DFT results

With r²SCAN+DMFT at 600 K with a fixed double counting, paramagnetic, we obtain for Mn3GeC (Cmcm, orthorhombic) (double counting: fixed, bands: r2scan, kelvin: 600) a paramagnet's gap by DMFT of 0.0 eV, a lasting local moment by DMFT of 2.45 μB and an instantaneous local moment by DMFT of 2.92 μB.